PbSi6CGe6 (space group Cm), +1% biaxial strain in the (001) plane, other dimensions held | r2SCAN | mean distance to the nearest neighbour: 2.299 Å | shortest distance from Si to its first shell of neighbours: 1.942 Å | longest distance from Si to its first shell of neighbours: 2.452 Å